DFT results

lanthanum iridium silicide LaIrSi (P213) by r²SCAN -> ρ_calc 9.05 g/cm3, energy above the convex hull of competing phases -73 meV/atom, cohesive energy per atom 6.34 eV/atom, Fermi-level density of states 0.31 per eV per atom
CaCo2Os2B4 (P-4) by GGA-PBE -> ρ_calc 9.26 g/cm3, cohesive energy per atom 6.33 eV/atom, Fermi-level density of states 0.20 per eV per atom
orthorhombic strontium hydride by GGA-PBE -> ρ_calc 3.32 g/cm3, energy above the convex hull of competing phases -542 meV/atom, cohesive energy per atom 2.59 eV/atom [experiment: density = 3.26 g/cm³ (orthorhombic), cohesive energy = 2.69 eV per atom]
Li10Hg2S7 (Fmm2) by LDA -> ρ_calc 3.66 g/cm3
YGd15O20Se4 (P3m1) by r²SCAN -> ρ_calc 8.01 g/cm3, energy above the convex hull of competing phases 30 meV/atom, cohesive energy per atom 6.79 eV/atom
Cs3ThCl7 (R-3m) by r²SCAN+rVV10 -> ρ_calc 3.43 g/cm3, energy above the convex hull of competing phases 78 meV/atom, cohesive energy per atom 4.06 eV/atom
Be2OsC6N6 (P-31m) by r²SCAN -> ρ_calc 3.48 g/cm3, energy above the convex hull of competing phases 408 meV/atom, cohesive energy per atom 5.92 eV/atom
lithium uranium hafnium nitride LiUHf2N4 (I4/mmm) by r²SCAN -> ρ_calc 11.39 g/cm3, cohesive energy per atom 6.46 eV/atom, Fermi-level density of states 0.38 per eV per atom
Cs3KS2 (Imm2) by r²SCAN -> ρ_calc 2.31 g/cm3, energy above the convex hull of competing phases 168 meV/atom, cohesive energy per atom 2.55 eV/atom
Rh2InPb2 intermetallic (P63/mmc) by r²SCAN -> ρ_calc 10.96 g/cm3, cohesive energy per atom 3.89 eV/atom, Fermi-level density of states 0.59 per eV per atom
Li7V2F11 (C2/m) by r²SCAN+U -> ρ_calc 3.13 g/cm3
Ba3Ca3SnBi2 (P-62m) by r²SCAN+rVV10 -> ρ_calc 5.21 g/cm3, energy above the convex hull of competing phases 51 meV/atom, cohesive energy per atom 3.36 eV/atom, Fermi-level density of states 0.53 per eV per atom
Li2Co2VO8As (Amm2) by r²SCAN+U -> ρ_calc 4.28 g/cm3
lutetium silver cadmium sulfide Lu2Ag2CdS5 (C2/m) by r²SCAN -> ρ_calc 6.74 g/cm3, energy above the convex hull of competing phases 57 meV/atom, cohesive energy per atom 4.35 eV/atom
indium niobium oxide InNb3O6 (Immm) by r²SCAN -> ρ_calc 6.46 g/cm3, energy above the convex hull of competing phases 127 meV/atom, cohesive energy per atom 6.26 eV/atom, Fermi-level density of states 0.22 per eV per atom
Zn3Fe3O8 (C2/m) by r²SCAN+U -> ρ_calc 5.45 g/cm3, energy above the convex hull of competing phases 37 meV/atom, Fermi-level density of states 0.19 per eV per atom